HISS gives a (100)-oriented surface of europium dicarbide (space group I4/mmm) (film 5.7 angstroms in thickness) a calculated band gap of 0.00 eV.
GGA-PBEsol predicts that a (110)-oriented surface of MgScAu2 (space group Fm-3m) (film 7.0 angstroms in thickness) has a calculated band gap of 0.00 eV.
HSE gives Ag4Al3 (space group C2/m) a calculated band gap of 0.00 eV.
HSE gives Al5GaP4As2 (space group Cm) a calculated band gap of 2.07 eV.